DFT results

vdW-DF2 predicts that orthorhombic MgScCo$_{2}$Ni$_{2}$ (Imm2, No. 44) has a net spin moment of 0.41 μB/atom.

DFT-LDA gives CrAg8 (I4/mmm) a net spin moment of 0.48 μB/atom.

r2SCAN meta-GGA predicts that Mn4SSeTe2 (R3m) has a net spin moment of 2.50 μB/atom.

r2SCAN+SOC predicts that orthorhombic Sc$_{4}$LiCu (Cmmm, No. 65) has a net spin moment of 0.40 μB/atom.

r2SCAN meta-GGA gives ZrNb2MoS8 (P3m1) a net spin moment of 0.13 μB/atom.

DFT-LDA predicts that tetragonal Pb$_{2}$Fe$_{2}$OS$_{2}$F$_{2}$ (I4/mmm, No. 139) (-3% biaxial strain parallel to (001)) has a net spin moment of 0.75 μB/atom.

mBEEF predicts that tetragonal Ba$_{2}$Au$_{2}$CoO$_{2}$Se$_{2}$ (I4/mmm, No. 139) has a net spin moment of 0.30 μB/atom.

r2SCAN meta-GGA gives triclinic InFeF$_{6}$ (P$\bar{1}$, No. 2) (uniaxial strain ε = -1.5% along [11$\bar{2}$0]) a net spin moment of 0.00 μB/atom.